DFT results

[PBEsol on HSE06 geometries] 4H-SiC in P63mc, Ni at the Si position, 4H polytype, charge +1, spin 1/2, on the hexagonal site of Si, about Cs symmetry, nucleus: Si with 4 C at 1.87 to 1.89 Å, 3.13 Å from the atom with the most spin, mean of 2 alike (remark: the isotropic part lacks core polarization): ²⁹Si Fermi contact term = -13.1 MHz, silicon-29 dipolar hyperfine coupling constant (A∥ − A_iso)/2 = -2.14 MHz
[r2SCAN+rVV10] Si36N22C28H54 model of a-SiCN:H at 39 at% H, reaction Si-C + H2 → Si-H + H-C of one molecule with one Si-C bond, at a representative 1.92 Å Si–C bond, with the attacked Si coordinated by 2 N and 2 C, and the leaving C by 4 Si at 98°, 106° and 108° to that bond (remark: barely checked against measurements; the glass is a bond-switching model; other bonds change too; probably about 0.2 eV too low, to judge by coupled cluster on molecules): transition-state energy relative to the gas-phase molecule and pristine glass = 3.40 eV, activation energy E_a from the lowest-energy pre-reaction state at the bond = 3.52 eV
[PBEsol ΔSCF on HSE06 geometries] HfO2-on-silicon system with (001) substrate orientation, O atom (bonded to 1 H at 0.96 Å and 3 Hf at 2.13 to 2.64 Å; bonded to the added H; 2.9 Å into the amorphous HfO2 from the interface) at interstitial H (charge +1; 2.2 Å into the amorphous HfO2 from the interface) in a stack (remark: atoms' shifts narrowly missed their lab check; one small model of the interface): O 1s BE shift vs. the same atom without the defect = 2.28 eV, O 1s chemical shift due to initial-state effects, relative to the same atom in the defect-free system = 1.59 eV, core-hole screening contribution to the O 1s shift with respect to the same atom in the absence of the defect = 0.69 eV
[r2SCAN ΔSCF on r2SCAN+rVV10 geometries] clean Si-Co-Si trilayer-terminated CoSi2(111), Zr atom (bonded to 4 N, and to 3 Co of the surface) of intact adsorbed Zr(NEtMe)4, θ = 0.91 nm⁻² (remark: not checked against measurements; less sure for a transition metal in a compound): core-level Zr 3d5/2 binding-energy shift (relative to Zr bonded to 4 N in gaseous Zr(NEtMe)4, after adding the adsorbate-free surface's work function) = 0.64 eV, initial-state part of the Zr 3d5/2 shift (relative to Zr bonded to 4 N in gaseous Zr(NEtMe)4, after adding the adsorbate-free surface's work function) = 3.18 eV, final-state (screening) part of the Zr 3d5/2 shift (relative to Zr bonded to 4 N in gaseous Zr(NEtMe)4, after adding the adsorbate-free surface's work function) = -2.54 eV
[LAK on r2SCAN geometries] InGaZnO4 in the amorphous phase, O atom (neighbours Zn at 1.93 Å (which has 4 O), Ga at 1.96 Å (4 O), Zn at 2.01 Å (5 O), In at 2.21 Å (6 O); 2.51 Å from the defect) at interstitial H (charge -1; as H on metal; nearest metals Ga at 1.7 Å, Zn at 1.7 Å, Zn at 2.8 Å, Ga at 3.1 Å and Zn at 3.2 Å) (remark: such values missed their lab check; a learned potential made the glass; usually not the lowest form at this charge; the sign means little, as η is near 1): oxygen-17 quadrupolar coupling C_Q = 1.67 MHz, asymmetry η_Q of the quadrupole coupling tensor = 0.98
[scalar-relativistic ωB97M-V] isolated Si⁰–Lu⁰ atom pair, lowest state found, E(AB) − E(A) − E(B) (remark: not checked against measurements): pair potential V(r) at r = 2 Å = 0.213 eV, pair potential V(r) at r = 2.2 Å = -1.358 eV
[r2SCAN + Boltzmann transport with electron-phonon scattering] NiSc in Pm-3m (remark: this method missed its lab check on Hall coefficients for a constant mean free path): ordinary Hall coefficient for ω_cτ ≪ 1 at 295 K (R_H < 0 for electrons) = -0.199 ×10⁻¹⁰ m³/C, lattice-scattering-limited Hall mobility at 295 K = 2.4 cm²/(V s)
[B2GP-PLYP-D3(BJ)//ωB97X-D3(BJ)] gas-phase dissociative electron attachment e⁻ + n-C5H12 → CH3CH2CHCH2CH3 + H⁻, parent molecule: pentane (remark: not checked against measurements): thermochemical onset at 0 K = 3.57 eV
[r2SCAN+rVV10 on rescaled rev-vdW-DF2 geometries] Si in place of one Al atom 4.2 Å below the Al/Ni-terminated NiAl(110) surface (remark: the same calculation in rev-vdW-DF2 missed its lab check on pure metals): formation energy of substitutional Si on the Al site (referenced to the elemental solids) = 0.37 eV
[rev-vdW-DF2] MoI3(ads) on Mo(321) (remark: this method missed its lab check; a bond is so stretched that an adsorbate may be little more than its pieces; some starts fell apart, so it may be short-lived): adsorption energy (negative values indicate binding) = -8.31 eV, formation energy referenced to solid Mo and gas-phase HI and H2 = -7.42 eV
[ωB97M-V//ωB97X-D3(BJ)] the gas-phase dissociation HfCl4(NMe3) → HfCl3(NMe3) + Cl (remark: not checked against measurements): 0 K bond dissociation energy = 5.13 eV
[ωB97M-V//ωB97X-D3(BJ)] dissociative electron attachment to gas-phase ScCl3(CO) yielding ScCl2(CO)⁻ + Cl (remark: not checked against measurements; a ground state's spin is unsure): thermochemical onset at 0 K = 3.44 eV